With ωB97X-D3(BJ), we obtain for the gas-phase insertion transition state [SiBr4···GeH2]‡ leading to GeH2BrSiBr3 (reaction path with spin multiplicity 1) a length of the breaking Si–Br bond of 2.27 Å, a MBO of the breaking Si–Br bond of 1.00, a length of the developing silicon–germanium bond of 2.79 Å, a Mayer bond index for the forming Si-Ge bond of 0.44, a length of the developing germanium–bromine bond of 2.64 Å and a Mayer bond index for the forming Ge-Br bond of 0.43.
With ωB97X-D3(BJ), we obtain for the gas-phase conversion of SiBr4 to SiBr3OCH(CH3)2 via protonolysis by CH3CH(CH3)OH with release of HBr a Si–Br interatomic distance for the bond that reacts in the first reactant of 2.18 Å, a first-reactant Mayer bond order for the Si–Br bond that undergoes reaction of 1.26, a Hirshfeld charge of Si in the first reactant of 0.25 e, a reacting H-O bond distance in reactant 2 of 0.96 Å and a H–O Mayer bond order in the second reactant (reacting bond) of 0.98.
Calculations on the reactant complex of the gas-phase protolysis SiBr2(OH)2 + H2O → SiBr(OH)3 + HBr (singlet) with ωB97X-D3(BJ) yield a silicon–bromine distance for the bond that the reaction cleaves of 2.22 Å, a Mayer bond order of the Si–Br bond broken in the reaction of 1.12, a hydrogen–oxygen distance for the bond that the reaction cleaves of 0.97 Å, a Mayer bond order of the H–O bond broken in the reaction of 0.98, a separation of the silicon and oxygen atoms between which the reaction forms a bond of 3.39 Å and a Mayer bond index of the Si-O bond that the reaction creates of 0.06.